Formula	Symmetry	lab value	Functional	Result
La3Ir2Cu4	C2/m	-	r2SCAN	states at Fermi level with spin-orbit coupling 0.47 per eV per atom; cohesive energy with spin-orbit coupling 4.82 eV/atom
beta-Ag8SnSe6	-	optical gap 0.83 eV (β', 295 K, absorption edge)	HSE06	calculated band gap 0.8 eV
Bi3TeBr7	P3m1	-	r2SCAN+rVV10	electron density of states mass 0.52 m_e; effective density of conduction states at 300 K 9.5e+18 per cm³; distance to the next conduction band 0.48 eV; hole mass 2.9 m_e; hole density of states mass 3.7 m_e; effective density of valence states at 300 K 1.8e+20 per cm³
triclinic PaHCl6	P-1	-	r2SCAN+rVV10	hole mass (at 27° from [1−1−1]) 2.1 m_e; hole mass (at 18° from [1−11]) 4.5 m_e; hole mass (at 10° from [110]) 20 m_e